We ran revPBE+D3 on dysprosium orthoferrite (DyFeO3) (Pnma, no. 62) (remark: of the electrons alone, at long wavelengths) and found that its index of refraction (n) is 3.34 and its optical anisotropy Δn is 0.206. As measured, DyFeO3 (Pnma) has a size of the birefringence of 0.034 (orthorhombic perovskite, at 633 nm). When wurtzite ZnS (P63mc) is calculated with PBE+D3 (remark: of the electrons alone, at long wavelengths), the index of refraction (n) is 2.42 and the optical anisotropy Δn is 0.0262. As measured, ZnS (phase not stated) has a refractive index of 2.35 (nominal, over 0.4-20 um). As measured, ZnS (wurtzite, P63mc) has a size of the birefringence of 0.004 (single crystal, at 1400 nm).